Computed values

compound & symmetry & system & theory & result \\
\hline
MgGeN2 & P3m1 & +3% biaxial strain in the (0001) plane, other dimensions held & PET-OMAD-S (machine-learned potential) & total energy per atom referenced to zero strain 21.05 meV per atom; average in-plane normal stress (+ tensile, − compressive) 8.730 GPa \\
diamond cubic Sn & - & uniaxial [111] strain of +1% & PET-OMat-S (machine-learned potential) & total energy per atom referenced to zero strain 0.624 meV per atom; uniaxial stress (tension positive) 0.536 GPa \\
MgO & - & +2% (111) biaxial strain, out-of-plane dimension fixed & DFT (PBEsol) & total energy per atom referenced to zero strain 8.824 meV per atom; average in-plane normal stress (+ tensile, − compressive) 7.660 GPa \\
ZnO & - & +2% strain along the [0001] axis, no transverse cell relaxation & DFT (PBEsol) & total energy per atom referenced to zero strain 2.890 meV per atom; uniaxial stress (tension positive) 4.251 GPa \\